DFT results

ordered Sc0.5In0.5N (space group P3m1, #156) by DFT-PBEsol → C33 156.7 GPa, C44 48.53 GPa, Poisson's ratio from the Hill-averaged bulk and shear moduli 0.349, vL (polycrystal) 6.179 km s⁻¹, isotropic aggregate VS 2.978 km s⁻¹, Debye temperature derived from elastic moduli 406.2 K
ordered Ge0.5Si0.5O2 (space group I-4, #82) by DFT-PBEsol → C33 63.83 GPa, C44 21.30 GPa, Poisson's ratio from the Hill-averaged bulk and shear moduli 0.163, vL (polycrystal) 4.404 km s⁻¹, isotropic aggregate VS 2.795 km s⁻¹, Debye temperature derived from elastic moduli 367.9 K
Sr2NH (strontium nitride hydride) (space group R-3m, #166) by DFT-PBEsol → C33 63.78 GPa, C44 25.41 GPa, Poisson's ratio from the Hill-averaged bulk and shear moduli 0.213, vL (polycrystal) 4.579 km s⁻¹, isotropic aggregate VS 2.766 km s⁻¹, Debye temperature derived from elastic moduli 340.1 K
AlH3 (aluminum hydride) (space group R-3c, #167), +0.75% biaxial strain in the (0001) plane by DFT-PBEsol → C33 118.9 GPa, C44 55.87 GPa, strain-induced change in total energy 0.195 meV/atom, mean biaxial stress (tension positive) 0.509 GPa, Poisson's ratio from the Hill-averaged bulk and shear moduli 0.042, vL (polycrystal) 7.911 km s⁻¹
TaWMoP3 (space group P-6) by DFT-PBEsol → C33 489.9 GPa, C44 202.8 GPa, Drude plasma energy ħω_p averaged over directions 3.692 eV, intraband plasma frequency ωp (E ∥ ab) 3.493 eV, intraband plasma frequency ωp (E ∥ c) 4.062 eV, direction-averaged ρλ 19.00 10⁻¹⁶ Ω m²
B2NP (space group P-4m2, #115), +1% uniaxial strain along [001] by DFT-PBEsol → C33 503.4 GPa, C44 243.1 GPa, strain-induced change in total energy 1.196 meV/atom, uniaxial normal stress (compression negative) 4.557 GPa, Poisson's ratio from the Hill-averaged bulk and shear moduli 0.142, vL (polycrystal) 12.63 km s⁻¹
HfTi2C3 (space group I4/mmm) by DFT-PBEsol → C33 547.4 GPa, C44 166.2 GPa, Drude plasma energy ħω_p averaged over directions 2.905 eV, intraband plasma frequency ωp (E ∥ ab) 2.764 eV, intraband plasma frequency ωp (E ∥ c) 3.169 eV, direction-averaged ρλ 32.80 10⁻¹⁶ Ω m²
Ca2PI (space group R-3m) by DFT-PBEsol → C33 57.06 GPa, C44 20.92 GPa, Poisson's ratio from the Hill-averaged bulk and shear moduli 0.240, vL (polycrystal) 4.426 km s⁻¹, isotropic aggregate VS 2.589 km s⁻¹, Debye temperature derived from elastic moduli 279.4 K
ScInAlN3 (space group P3m1), +1% uniaxial strain along [0001] by DFT-PBEsol → C33 435.7 GPa, C44 104.9 GPa, strain-induced change in total energy 1.262 meV/atom, uniaxial normal stress (compression negative) 4.018 GPa, Poisson's ratio from the Hill-averaged bulk and shear moduli 0.250, vL (polycrystal) 7.950 km s⁻¹
AgAlTe2 (space group I-42d) by DFT-PBEsol → C33 62.65 GPa, C44 23.78 GPa, highest zone-center phonon frequency of the computed cell 311.9 cm^-1, Poisson's ratio from the Hill-averaged bulk and shear moduli 0.343, vL (polycrystal) 3.686 km s⁻¹, isotropic aggregate VS 1.802 km s⁻¹
ordered Mg0.5Zn0.5O (space group R-3m, #166), +3% biaxial strain in the (0001) plane by DFT-PBEsol → C33 271.0 GPa, C44 65.01 GPa, strain-induced change in total energy 16.89 meV/atom, mean biaxial stress (tension positive) 9.696 GPa, Poisson's ratio from the Hill-averaged bulk and shear moduli 0.290, vL (polycrystal) 6.833 km s⁻¹
Mo2TaCN2 (space group P3m1, #156) by DFT-PBEsol → C33 780.3 GPa, C44 194.8 GPa, Drude plasma energy ħω_p averaged over directions 4.030 eV, intraband plasma frequency ωp (E ∥ ab) 4.344 eV, intraband plasma frequency ωp (E ∥ c) 3.314 eV, direction-averaged ρλ 13.35 10⁻¹⁶ Ω m²
HfWNbC3 (space group P3m1) by DFT-PBEsol → C33 538.6 GPa, C44 250.0 GPa, Drude plasma energy ħω_p averaged over directions 4.743 eV, intraband plasma frequency ωp (E ∥ ab) 4.646 eV, intraband plasma frequency ωp (E ∥ c) 4.931 eV, direction-averaged ρλ 12.96 10⁻¹⁶ Ω m²
AlGa2Sb3 (space group I-4m2, #119) by DFT-PBEsol → C33 80.77 GPa, C44 38.19 GPa, Poisson's ratio from the Hill-averaged bulk and shear moduli 0.257, theoretical Vickers hardness (Hv, empirical model) 4.587 GPa, vL (polycrystal) 4.269 km s⁻¹, isotropic aggregate VS 2.440 km s⁻¹
wurtzite beryllium oxide, at 10 GPa by DFT-PBEsol → C33 532.1 GPa, C44 142.6 GPa, Poisson's ratio from the Hill-averaged bulk and shear moduli 0.239, vL (polycrystal) 12.23 km s⁻¹, isotropic aggregate VS 7.162 km s⁻¹, Debye temperature derived from elastic moduli 1261 K; vs lab value: BeO (P63mc) at ambient pressure: Poisson's ratio 0.26 (ceramic), longitudinal speed of sound 12.16 km/s (298 K), Debye temperature 1173 K; BeO (ZnO structure, P63mc) at ambient pressure: transverse speed of sound 7.35 km/s (polycrystal); BeO (bromellite, P63mc) at ambient pressure: C33 494 GPa (298 K), C44 148 GPa
WMoCuAl5 (space group P4/mmm) by DFT-r2SCAN → C33 329.3 GPa, C44 118.1 GPa, Poisson's ratio from the Hill-averaged bulk and shear moduli 0.214, vL (polycrystal) 6.793 km s⁻¹, isotropic aggregate VS 4.096 km s⁻¹, Debye temperature derived from elastic moduli 553.2 K